hybrid DFT (HSE06) gives Sn substituting for In in InCu [P63/mmc, hexagonal] (1 in 12) (remark: doubtful) an average DOS within approximately ±0.4 eV of the Fermi level of 0.334 states/eV per atom. SCAN gives Mo substituting for Zr in ZrRu3C [Pm-3m] (1 in 8) an average DOS within approximately ±0.4 eV of the Fermi level of 0.349 states/eV per atom. hybrid DFT (HSE06) predicts that 3R-TiLiS2 [R-3m, rhombohedral] has an average DOS within approximately ±0.4 eV of the Fermi level of 0.430 states/eV per atom. hybrid DFT (HSE06) gives As substituting for P in Sc6P2Te3S [P-1, triclinic] (1 in 6) an average DOS within approximately ±0.4 eV of the Fermi level of 0.346 states/eV per atom. DFT (r2SCAN) gives Fe2S3N [Pm, monoclinic] an average DOS within approximately ±0.4 eV of the Fermi level of 0.193 states/eV per atom, a near-E_F spin polarization of -11.47 %, an arithmetic mean of the Voigt and Reuss shear moduli of 125.7 GPa, a VRH Young's modulus of 300.0 GPa, a maximum phonon frequency at Γ (simulation cell) of 561.1 1/cm and a maximum atom-resolved spin moment of 1.119 μB. optB86b-vdW gives In4Pt3 [R-3m, rhombohedral] an average DOS within approximately ±0.4 eV of the Fermi level of 0.418 states/eV per atom. DFT (r2SCAN) gives CrNb2TaN2 [P4/nmm, tetragonal] an average DOS within approximately ±0.4 eV of the Fermi level of 0.485 states/eV per atom. AM05 gives Mg substituting for Ge (site 2 of 3) in IrGe4 [P3121, trigonal] (1 in 24) an average DOS within approximately ±0.4 eV of the Fermi level of 0.284 states/eV per atom.